- Pd8Al2Sb (C2/m, monoclinic), (100) slab, 13.2 Å film: PBEsol E_vac − E_F 4.58 eV
- Fe3As (P63/mmc), (10-10) surface, 13.0 Å film: optB86b-vdW electronic density of states near the Fermi level (within about 0.2 eV) 0.879 states/eV per atom, electron spin polarization in an energy window around E_F -10.15 %, maximum local spin moment 2.463 μB
- Pt3Ge2 (Cmcm, orthorhombic), substitutional Re impurity at the Pt site (Re(Pt)) (10-fold site), 1 in 18: MACE-MPA-0 (machine-learned potential) substitutional energy 1.64 eV
- TiNb2Ru3 (P-3m1, trigonal), (10-10) slab, 11.4 Å film: r2SCAN surface energy γ 2.36 J/m2
- Ru3Co5 (Pmm2, orthorhombic): PBEsol electronic density of states near the Fermi level (within about 0.4 eV) 1.153 states/eV per atom, electron spin polarization in an energy window around E_F -13.28 %, maximum local spin moment 1.657 μB
- Ta5Mo (Cmmm, orthorhombic): PBEsol electronic density of states near the Fermi level (within about 0.2 eV) 1.109 states/eV per atom, modulus of rigidity (Hill average) 65.97 GPa, modulus of elasticity (Hill average) 179.8 GPa, polycrystalline Poisson's ratio ν (Hill average) 0.363, polycrystalline longitudinal sound velocity 4.362 km/s, v_t (polycrystal) 2.025 km/s
- BaPtGa (P4/nmm), (100) surface, 11.6 Å film: r2SCAN electronic density of states near the Fermi level (within about 0.2 eV) 0.665 states/eV per atom
- MoCo2Ni (I4/mmm, tetragonal): PBEsol electronic density of states near the Fermi level (within about 0.4 eV) 1.189 states/eV per atom